formula; system; method; remark; system potential energy measured from that of the unperturbed target and the free projectile [eV]
clean Si(100) (p(2×2), buckled dimers); one impact of a neutral 25 eV Ar atom, incident at 75° from the normal, on a line that passes 0.90 Å from Si at the top and 1.96 Å from Si 0.7 Å below the top, slab at 0 K, at the moment of the greatest force on the projectile; PBEsol on r2SCAN geometries; "not checked against measurements; one trajectory, not a mean"; 3.98
amorphous Al2O3 (bare surface); one impact of a neutral 25 eV Ar atom, incident along the normal, aimed at a point 0.1 Å from the highest atom, which is O, on a line that passes 0.10 Å from O at the top and 1.49 Å from Al 0.5 Å below the top, slab at 0 K, at the moment of the greatest force on the projectile; PBEsol on r2SCAN geometries; "not checked against measurements; one trajectory, not a mean; a learned potential made the glass"; 8.58
a-SiO2 surface with 4.1 Si-CH3 moieties per nm²; one impact of a neutral 25 eV Ar atom, incident along the normal, on a line that passes 1.54 Å from O 3.2 Å below the top and 1.40 Å from O 5.8 Å below the top, slab at 0 K, at the moment of the greatest force on the projectile; PBEsol on r2SCAN geometries; "not checked against measurements; one trajectory, not a mean; a learned potential made the glass"; 13.79